DFT results

gas-phase dissociative electron attachment e⁻ + MoO(OMe)2 → Mo(OMe)2 + O⁻ by PBE0-D3(BJ)//ωB97X-D3(BJ) (remark: not checked against measurements; a ground state's spin is unsure) -> thermochemical onset at 0 K 5.37 eV
the gas-phase ion-pair formation e⁻ + SnF4(NCMe) → SnF4⁻ + MeCN⁺ + e⁻, NCMe: acetonitrile by r2SCAN-D4//ωB97X-D3(BJ) (remark: not checked against measurements) -> thermochemical onset at 0 K 9.94 eV
gas-phase electron–CoCl(NH$_{2}$) collision process yielding the Co(NH$_{2}$)⁺ fragment ion, a neutral Cl atom and 2 free electrons by r2SCAN-D4//ωB97X-D3(BJ) (remark: not checked against measurements; an electronic state is unsure) -> thermochemical onset at 0 K 11.85 eV
gas-phase dissociative ionization e⁻ + GeH2(OMe) → GeH(OMe) + H⁺ + 2 e⁻ by PBE0-D3(BJ)//ωB97X-D3(BJ) (remark: not checked against measurements) -> thermochemical onset at 0 K 15.41 eV
gas-phase electron–Si(O)HBr collision process yielding the SiHBr⁺ fragment ion, a neutral O atom and 2 free electrons by B2GP-PLYP-D3(BJ)//ωB97X-D3(BJ) (remark: not checked against measurements) -> thermochemical onset at 0 K 14.90 eV
gas-phase dissociative ionization e⁻ + CF2=CFCH=CH2 → CH2CHCFCF + F⁺ + 2 e⁻, parent molecule: 1,1,2-trifluoro-1,3-butadiene by PBE0-D3(BJ)//ωB97X-D3(BJ) -> thermochemical onset at 0 K 22.84 eV
e + ReS → Re+ + S- + e (ion-pair production, gas phase) by ωB97M-V//ωB97X-D3(BJ) (remark: not checked against measurements; a ground state's spin is unsure) -> thermochemical onset at 0 K 9.30 eV
reaction WClBr4(g) + e⁻ → WBr4⁺(g) + Cl⁻(g) + e⁻ by PBE0-D3(BJ)//ωB97X-D3(BJ) (remark: not checked against measurements) -> thermochemical onset at 0 K 6.97 eV